Calculated properties

4H-carborundum, H interstitial next to Mg at the Si position, 4H polytype, charge 0, spin 1/2, on the quasi-cubic site of Si, about C1 symmetry, nucleus: Si with 4 C at 1.85 to 1.89 Å, 1.85 Å from the atom with the most spin, the higher in isotropic coupling's size of 2 such by PBEsol on HSE06 geometries → net spin on the atom (in its Voronoi cell) 0.009 electrons
elemental silicon, vacancy next to S at a substitutional site, charge -1, spin 1/2, about Cs symmetry, nucleus: Si with 4 Si at 2.36 to 2.38 Å, 6.24 Å from the atom with the most spin, mean of 2 alike by HSE06 (remark: sensitive to the k-mesh) → net spin on the atom (in its Voronoi cell) 0.016 electrons, net s spin on the atom (in its PAW sphere) 0.002 electrons, net p spin on the atom (in its PAW sphere) 0.006 electrons, net d spin on the atom (in its PAW sphere) 0.001 electrons
zinc-blende SiGe [F-43m], vacancy of Si, an ordered alloy, charge +1, spin 1/2, about C3v symmetry, nucleus: Ge with 4 Si at 2.40 to 2.41 Å, 4.0 Å from the atom with the most spin, mean of 3 alike by HSE06 (remark: sensitive to the k-mesh) → net spin on the atom (in its Voronoi cell) 0.035 electrons, net s spin on the atom (in its PAW sphere) 0.003 electrons, net p spin on the atom (in its PAW sphere) 0.019 electrons, net d spin on the atom (in its PAW sphere) 0.001 electrons
beta-trisilicon tetranitride [P6_3/m], P at the Si position next to B at the Si position, charge +1, spin 1/2, about C1 symmetry, nucleus: Si with 4 N at 1.72 to 1.82 Å, 1.82 Å from the atom with the most spin by HSE06 → net spin on the atom (in its Voronoi cell) -0.001 electrons, net s spin on the atom (in its PAW sphere) -0.003 electrons, net p spin on the atom (in its PAW sphere) -0.007 electrons, net d spin on the atom (in its PAW sphere) 0.004 electrons
monoclinic hafnium(IV) oxide, C at the O position next to C at the O position, charge +1, spin 1/2, on the O site with 3 Hf at a mean 2.08 Å and the O site with 3 Hf at a mean 2.08 Å, about C1 symmetry, nucleus: Hf with 5 O at 2.08 to 2.18 Å and 2 C at 2.22 to 2.29 Å, 2.29 Å from the atom with the most spin by r2SCAN on HSE06 geometries → net spin on the atom (in its Voronoi cell) 0.163 electrons
zircon-type hafnium(IV) silicate, vacant Si site, charge -2, spin 1, about C2 symmetry, nucleus: Si with 4 O at 1.62 to 1.63 Å, 3.73 Å from the atom with the most spin, mean of 2 alike by PBEsol on HSE06 geometries (remark: this charge is never the stable one) → net spin on the atom (in its Voronoi cell) 0.011 electrons
monoclinic zirconium(IV) oxide [P2_1/c], Fe at the Zr position, charge -1, spin 5/2, about C1 symmetry, nucleus: Zr with 7 O at 2.03 to 2.31 Å, 3.83 Å from the atom with the most spin by DD-PBE0 on HSE06 geometries → net spin on the atom (in its Voronoi cell) 0.011 electrons
ordered Hf0.5Zr0.5O2 [Pc], vacant O site next to a vacant Hf site, polar orthorhombic phase, Hf and Zr in alternate (001) planes, charge -3, spin 1/2, on the O site with 2 Hf and 1 Zr at a mean 2.11 Å, about C1 symmetry, nucleus: Zr with 7 O at 2.04 to 2.28 Å, 3.55 Å from the atom with the most spin by HSE06 → net spin on the atom (in its Voronoi cell) 0.011 electrons, net s spin on the atom (in its PAW sphere) 0.004 electrons, net d spin on the atom (in its PAW sphere) 0.008 electrons
gallium monoarsenide, O at the As position, charge 0, spin 1/2, about C3v symmetry, nucleus: As with 4 Ga at 2.45 to 2.46 Å, 10.08 Å from the atom with the most spin, mean of 3 alike by PBEsol on HSE06 geometries (remark: this charge is never the stable one) → net spin on the atom (in its Voronoi cell) 0.004 electrons
low quartz (silicon(IV) oxide), vacant O site, charge +1, spin 1/2, about C1 symmetry, nucleus: Si with 3 O at 1.62 Å, with the most spin by DD-PBE0 on HSE06 geometries (remark: this charge is never the stable one) → net spin on the atom (in its Voronoi cell) 0.736 electrons
gallium monophosphide, vacant Ga site, charge -1, spin 1, about C3v symmetry, nucleus: Ga with 4 P at 2.33 to 2.39 Å, 4.44 Å from the atom with the most spin, mean of 3 alike by HSE06 → net spin on the atom (in its Voronoi cell) 0.004 electrons, net p spin on the atom (in its PAW sphere) 0.004 electrons, net d spin on the atom (in its PAW sphere) 0.001 electrons
indium monophosphide, In interstitial, charge +2, spin 1/2, about Td symmetry, nucleus: P with 4 In at 2.52 to 2.57 Å, 4.96 Å from the atom with the most spin, mean of 12 alike by HSE06 → net spin on the atom (in its Voronoi cell) 0.003 electrons, net p spin on the atom (in its PAW sphere) 0.001 electrons